Computed values

Formula  Symmetry  System  Functional  Remark  Result
monoclinic RhAg₂Cu₂Al₅  Cm, no. 8  +4.5% shear deformation between [001] and [010]  DFT (PBE)  -  N(E) within ~0.2 eV of E_F 0.263 states/eV per atom; total energy per atom referenced to zero strain 4.686 meV/atom; τ_shear 2.112 GPa
In2PSb  R3m  at 8 GPa  DFT (PBEsol)  doubtful  N(E) within ~0.2 eV of E_F 0.030 states/eV per atom